Simulation summary

* Si: silicon with 2 Pd and 1 H added, in charge state +1, structure 5863b5: PBEsol total energy change from the initial state -0.19 eV
* defective HfO2 (monoclinic, atoms added: 1 F + 3 O + 1 Si, atoms removed: 1 Hf, charge state: −1, structure ID 069426): PBEsol total energy change from the initial state 0.14 eV